[rev-vdW-DF2] interstitial nitrogen just below the aluminum-terminated (100) surface of RuAl, adsorbate density 5.6 N nm⁻² (4/cell), lowest-energy position of the weakest-bound atom for depths from 2.15 to 4.3 Å, remaining adsorbates on the surface: frozen-host frequency of the lowest-lying of the three vibrational modes of the nitrogen atom = 495 cm-1, ν_mid(N) (middle of 3 modes, fixed host) = 507 cm-1, frequency ν of the stiffest of the three localized N modes with the host held fixed = 723 cm-1
[rev-vdW-DF2] atomic N on the stepped Mo(321) surface, 1.8 N/nm², most stable site: frozen-host frequency of the lowest-lying of the three vibrational modes of the nitrogen atom = 334 cm-1, ν_mid(N) (middle of 3 modes, fixed host) = 451 cm-1, frequency ν of the stiffest of the three localized N modes with the host held fixed = 471 cm-1
[rev-vdW-DF2] subsurface interstitial N under the Si-terminated tetragonal MoSi2(112) surface, 1.2 N atoms/nm², most stable site 2.15 to 4.3 Å deep: frozen-host frequency of the lowest-lying of the three vibrational modes of the nitrogen atom = 439 cm-1, ν_mid(N) (middle of 3 modes, fixed host) = 564 cm-1, frequency ν of the stiffest of the three localized N modes with the host held fixed = 749 cm-1
[r2SCAN] additional N atom in a-Ti₃₇Al₂₇C₃₆, in one cell, at the most stable site, with nearby atoms Al 1.93, Ti 2.08, Ti 2.10, Ti 2.17, Ti 2.24, Ti 2.25 Å away (remark: a learned potential made the glass): N vib. freq. (lowest of 3, fixed host) = 408 cm-1, ν2 of N (fixed host, ν1 ≤ ν2 ≤ ν3) = 498 cm-1, frequency of the highest of three localized N vibrations with the host held fixed = 561 cm-1
[rev-vdW-DF2] subsurface interstitial N under the Ru(0001) surface, 1.7 N atoms/nm², most stable site up to 2.15 Å deep: frozen-host frequency of the lowest-lying of the three vibrational modes of the nitrogen atom = 563 cm-1, ν_mid(N) (middle of 3 modes, fixed host) = 565 cm-1, frequency ν of the stiffest of the three localized N modes with the host held fixed = 815 cm-1
[rev-vdW-DF2] atomic N on the Al-terminated θ-CuAl2(001) surface, N coverage 5.5 atoms/nm² (4 per cell), most weakly bound adatom at its most stable site, the rest staying adsorbed: frozen-host frequency of the lowest-lying of the three vibrational modes of the nitrogen atom = 402 cm-1, ν_mid(N) (middle of 3 modes, fixed host) = 550 cm-1, frequency ν of the stiffest of the three localized N modes with the host held fixed = 633 cm-1
[r2SCAN] additional N atom in a-Ru₅₀Ta₅₀, in one cell, at the highest saddle of the easiest endless path, with nearby atoms Ru 2.02, Ta 2.03, Ru 2.06, Ta 2.12, Ta 2.21, Ta 2.57 Å away (remark: a learned potential made the glass; no mode is imaginary here, as the unstable one also moves the host): N vib. freq. (lowest of 3, fixed host) = 230 cm-1, ν2 of N (fixed host, ν1 ≤ ν2 ≤ ν3) = 595 cm-1, frequency of the highest of three localized N vibrations with the host held fixed = 679 cm-1
[rev-vdW-DF2] TS for inward diffusion of N at Rh(110), N areal density 1.6 × 10¹⁴ cm⁻², lowest-energy subsurface site no deeper than 2.15 Å ↔ lowest-energy site at 2.15–4.3 Å depth (remark: run without spin, though it may be magnetic): N vib. freq. (fixed host, lower of 2 modes ⊥ to path) = 593 cm-1, N local vibrational mode (LVM) frequency, higher of two normal to the migration path, host frozen = 776 cm-1
[rev-vdW-DF2] atomic nitrogen on Ir(111), 1.7 N/nm², most stable site: frozen-host frequency of the lowest-lying of the three vibrational modes of the nitrogen atom = 464 cm-1, ν_mid(N) (middle of 3 modes, fixed host) = 466 cm-1, frequency ν of the stiffest of the three localized N modes with the host held fixed = 541 cm-1
[rev-vdW-DF2] interstitial N atom beneath the Cu(111) surface, N coverage of 2.0 atoms/nm², most favorable site 2.15 to 4.3 Å beneath the surface: frozen-host frequency of the lowest-lying of the three vibrational modes of the nitrogen atom = 490 cm-1, ν_mid(N) (middle of 3 modes, fixed host) = 499 cm-1, frequency ν of the stiffest of the three localized N modes with the host held fixed = 520 cm-1
[rev-vdW-DF2] adsorbed N atom on ZrSi₂(021) with Si termination, axes c < a < b, 1.6 N atoms/nm², most stable site: frozen-host frequency of the lowest-lying of the three vibrational modes of the nitrogen atom = 318 cm-1, ν_mid(N) (middle of 3 modes, fixed host) = 359 cm-1, frequency ν of the stiffest of the three localized N modes with the host held fixed = 728 cm-1
[rev-vdW-DF2] the transition state for diffusion of N into the Al-terminated Al3Ta(110) surface, 1.4 N atoms/nm², between its most stable site on the surface and that up to 2.15 Å deep: N vib. freq. (fixed host, lower of 2 modes ⊥ to path) = 546 cm-1, N local vibrational mode (LVM) frequency, higher of two normal to the migration path, host frozen = 689 cm-1
[rev-vdW-DF2] subsurface interstitial N under the Ni/Si-terminated NiSi(111) surface, axes b < a < c, the most weakly bound atom of an adsorbed layer of 5.2 N atoms/nm² (4 per cell), with the others left on the surface, most stable site up to 2.15 Å deep (remark: the layer reconstructs the surface, and other reconstructions may be lower): frozen-host frequency of the lowest-lying of the three vibrational modes of the nitrogen atom = 499 cm-1, ν_mid(N) (middle of 3 modes, fixed host) = 548 cm-1, frequency ν of the stiffest of the three localized N modes with the host held fixed = 799 cm-1
[r2SCAN] additional N atom in a-Ta₄N₅, in one cell, at the highest saddle of the easiest endless path, with nearby atoms N 1.39, Ta 2.03, Ta 2.07, Ta 2.41 Å away (remark: a learned potential made the glass; no mode is imaginary here, as the unstable one also moves the host): N vib. freq. (lowest of 3, fixed host) = 286 cm-1, ν2 of N (fixed host, ν1 ≤ ν2 ≤ ν3) = 482 cm-1, frequency of the highest of three localized N vibrations with the host held fixed = 893 cm-1
[rev-vdW-DF2] the transition state for diffusion of N into the Al/Sc-terminated Al3Sc(111) surface, 1.1 N atoms/nm², between its most stable site up to 2.15 Å deep and that 2.15 to 4.3 Å deep: N vib. freq. (fixed host, lower of 2 modes ⊥ to path) = 338 cm-1, N local vibrational mode (LVM) frequency, higher of two normal to the migration path, host frozen = 728 cm-1
[r2SCAN] additional N atom in a-Ta₂N, in one cell, at the most stable site, with nearby atoms Ta 2.08, Ta 2.09, Ta 2.10, Ta 2.18, Ta 2.28 Å away (remark: a learned potential made the glass): N vib. freq. (lowest of 3, fixed host) = 486 cm-1, ν2 of N (fixed host, ν1 ≤ ν2 ≤ ν3) = 565 cm-1, frequency of the highest of three localized N vibrations with the host held fixed = 646 cm-1
[rev-vdW-DF2] atomic nitrogen on Pt(111), 2.1 N/nm², most stable site: frozen-host frequency of the lowest-lying of the three vibrational modes of the nitrogen atom = 482 cm-1, ν_mid(N) (middle of 3 modes, fixed host) = 495 cm-1, frequency ν of the stiffest of the three localized N modes with the host held fixed = 498 cm-1
[r2SCAN] additional N atom in a-W₂N, in one cell, at the most stable site, with nearby atoms W 2.09, W 2.09, W 2.09, W 2.14, W 2.19 Å away (remark: a learned potential made the glass): N vib. freq. (lowest of 3, fixed host) = 511 cm-1, ν2 of N (fixed host, ν1 ≤ ν2 ≤ ν3) = 519 cm-1, frequency of the highest of three localized N vibrations with the host held fixed = 662 cm-1